Within RPBE at r2SCAN's lattice, P on C's site in 4H-SiC (space group P63mc) (4H polytype, charge +1, C3v symmetry) is found to have an average P–Si bond length over 4 bonds to the defect P of 2.148 Å.